Task: estimate the DFT (r2SCAN) result for Y₂Ir₂In (No. 71).
Answer: net magnetization 0.0 μB per atom

Task: estimate the DFT (r2SCAN) result for AuGa₄ (No. 229).
Answer: mean atomic volume 22 Å^3/atom

Q: What does DFT (r2SCAN) give for ordered Rb₀.₂₅K₀.₇₅Te (No. 187)?
A: The crystallographic density Dx is 3.32 g/cm^3, the energy relative to the most stable decomposition products is 4 meV per atom and the cohesive energy (E_coh) is 2.56 eV per atom.

Q: What does DFT (r2SCAN) give for Li2Ga3 (R-3m)?
A: The calculated electronic band gap is 0.0 eV.

Q: What does hybrid DFT (HSE06) give for K₂Pb(CO₃)₂ (No. 166)?
A: The calculated smallest direct band-gap energy Eg,dir is 4.81 eV and the calculated E_gap with SO coupling is 4.27 eV.

Q: What does a learned potential, harmonic, on a structure that the potential relaxed and DFT didn't give for Li₂MgAu₃ (No. 123) (element: Au)?
A: The MLIP-predicted lowest ω_opt(Γ) (< 0 if imaginary) is 62 cm⁻¹, the ω_max(Γ) (MLIP, no LO-TO splitting) is 409 cm⁻¹, the lowest phonon frequency at cell-doubling wavevectors from a machine-learning potential (negative if imaginary) is 33 cm⁻¹, the wavenumber of the largest imaginary mode from a machine-learned force field (written as negative, 0 if absent) is 0 cm⁻¹, the maximum phonon frequency (machine-learning potential) is 412 cm⁻¹ and the mean phonon frequency ⟨ω⟩ (MLIP) is 197 cm⁻¹.

Q: What does hybrid DFT (HSE06) give for MgCd3O4 (Pmn21)?
A: The net magnetization is 0.0 μB per atom.

Task: estimate the r2SCAN+rVV10 result for Ag₂MnHfSe₄ (No. 6).
Answer: largest atomic magnetic moment 4.32 μB, saturation magnetization 0.00 T and energy gain of the FM state over the most stable alternative spin configuration -19 meV per magnetic atom